Within r²SCAN, FeSb₂Y (P4/nmm) is found to have a d_NN(Fe–Sb) of 2.71 angstrom, a shortest Sb–Sb distance of 2.96 angstrom and a d_NN(Y–Sb) of 3.15 angstrom.
Al₃Ba₃Rh₂ (Pnma) was studied in r²SCAN, where its d_NN(Rh–Al) equals 2.49 angstrom, its d_NN(Ba–Rh) equals 3.07 angstrom and its d_NN(Ba–Al) equals 3.09 angstrom.
Cl₈CsInPu₂ (P2/m) was studied in r2SCAN+rVV10, where its d_NN(Pu–Cl) equals 2.66 angstrom, its d_NN(In–Cl) equals 3.15 angstrom and its d_NN(Cs–Cl) equals 3.35 angstrom.
Ge₃La₂Mn (Fmmm) was studied in r²SCAN, where its d_NN(Mn–Ge) equals 2.42 angstrom and its d_NN(La–Ge) equals 3.30 angstrom.
Na₂Nb₄O₁₁ (Cc) was studied in r²SCAN, where its d_NN(Nb–O) equals 1.85 angstrom and its d_NN(Na–O) equals 2.39 angstrom.
Within r²SCAN, MgThUO6 (P-31c) is found to have a d_NN(U–O) of 2.08 angstrom, a d_NN(Mg–O) of 2.10 angstrom and a d_NN(Th–O) of 2.35 angstrom.
AgCaCuIn (F4̄3m) was studied in r²SCAN, where its d_NN(Ca–Ag) equals 2.96 angstrom, its d_NN(Ca–Cu) equals 2.96 angstrom and its d_NN(Cu–In) equals 2.96 angstrom.
Within r²SCAN, Al₃Pd₂RhZr₃ (P6̄2m) is found to have a d_NN(Rh–Al) of 2.54 angstrom, a d_NN(Pd–Al) of 2.69 angstrom and a d_NN(Zr–Pd) of 2.82 angstrom.
Fe₅Ni₄ (I4/mmm) was studied in r²SCAN, where its shortest Fe–Fe distance equals 2.46 angstrom and its shortest Ni–Ni distance equals 2.47 angstrom.
AgCu₄Sm (F4̄3m) was studied in r²SCAN, where its shortest Cu–Cu distance equals 2.49 angstrom, its d_NN(Cu–Ag) equals 2.96 angstrom and its d_NN(Sm–Cu) equals 2.96 angstrom.
Within r²SCAN, PdPt7 (Fm-3m) is found to have a d_NN(Pd–Pt) of 2.78 angstrom and a shortest Pt–Pt distance of 2.78 angstrom.
Within r²SCAN, Al₂BCo₂Y (P4/mmm) is found to have a d_NN(Co–B) of 1.97 angstrom, a d_NN(Co–Al) of 2.41 angstrom and a d_NN(Y–B) of 2.72 angstrom.
Al₃Hf₂N₃Ti₄ (C2/c) was studied in r²SCAN, where its d_NN(Ti–N) equals 2.07 angstrom, its d_NN(Hf–N) equals 2.25 angstrom and its shortest Al–Al distance equals 2.72 angstrom.
CsPuSSe (R3m) was studied in r2SCAN+rVV10, where its d_NN(Pu–S) equals 2.83 angstrom, its d_NN(Pu–Se) equals 2.94 angstrom and its d_NN(Cs–Se) equals 3.54 angstrom.
Within r²SCAN, Sc2Ru3Ir (P63/mmc) is found to have a shortest Ru–Ru distance of 2.46 angstrom, a d_NN(Ru–Ir) of 2.65 angstrom and a d_NN(Sc–Ru) of 2.98 angstrom.
Within r²SCAN, InTi₄Zr (Cmmm) is found to have a shortest Ti–Ti distance of 2.81 angstrom, a d_NN(Zr–Ti) of 3.00 angstrom and a d_NN(Ti–In) of 3.04 angstrom.
Cu₄Ga₂MgZn (P4/mmm) was studied in r²SCAN, where its d_NN(Cu–Ga) equals 2.54 angstrom, its d_NN(Cu–Zn) equals 2.54 angstrom and its d_NN(Mg–Cu) equals 2.63 angstrom.
Cs2PbCdBr6 (Fm-3m) was studied in r2SCAN+rVV10, where its d_NN(Cd–Br) equals 2.74 angstrom, its d_NN(Pb–Br) equals 2.94 angstrom and its d_NN(Cs–Br) equals 4.02 angstrom.
Ba₄GeI₄ (C2/m) was studied in r2SCAN+rVV10, where its d_NN(Ba–Ge) equals 3.20 angstrom and its d_NN(Ba–I) equals 3.50 angstrom.
Ag₂Al₂Ba (P4/nmm) was studied in r²SCAN, where its d_NN(Ag–Al) equals 2.65 angstrom and its d_NN(Ba–Ag) equals 3.55 angstrom.
Zr2Pd2In (P42/mnm) was studied in r²SCAN, where its d_NN(Zr–Pd) equals 2.74 angstrom and its d_NN(Pd–In) equals 2.95 angstrom.
F₆NaPu₂ (I4/mmm) was studied in r²SCAN, where its d_NN(Pu–F) equals 2.38 angstrom and its d_NN(Na–F) equals 2.47 angstrom.
Cu₂In₃Sc₃ (P6̄2m) was studied in r²SCAN, where its d_NN(Sc–Cu) equals 2.79 angstrom and its d_NN(Cu–In) equals 2.80 angstrom.
Within r²SCAN, As₂CaRh (Cmcm) is found to have a d_NN(Rh–As) of 2.41 angstrom and a d_NN(Ca–As) of 3.05 angstrom.